Simulation summary

At the r2SCAN meta-GGA level, AlPd₂Mg₃La₂ [Cm, monoclinic] shows an ε2^inter(0.5 eV) of 73, an ε2^inter(0.75 eV) of 47, an ε2^inter(1 eV) of 31, an ε2^inter(1.25 eV) of 25, an ε2^inter(1.5 eV) of 26 and an ε2^inter(2 eV) of 22.
At the r2SCAN meta-GGA level, Mg6In5Ga [Cmmm] shows an ε2^inter(3 eV) of 8.4 and an ε2^inter(5 eV) of 1.3.